Calculated properties

HSE06 predicts that the oxygen vacancy neighboring scandium at the zirconium position in monoclinic ZrO2 (#14) (charge 0, spin 1/2, on the O site with 3 Zr at a mean 2.09 Å, about C1 symmetry, nucleus: Zr with 6 O at 2.04 to 2.26 Å, 3.45 Å from the atom with the most spin) (remark: hardly checked against measurements for such a metal; much of the isotropic part may be the PAW potential's error; the isotropic part is numerically unsure by about 3 MHz; the orbital term is left out, and may be large; the isotropic part lacks core polarization) has a smallest-magnitude principal value of the ⁹¹Zr hyperfine tensor of -23.7 MHz, an intermediate-magnitude principal value of the ⁹¹Zr hyperfine tensor of -31.2 MHz and an A(⁹¹Zr) principal value (largest in magnitude) of -61.6 MHz.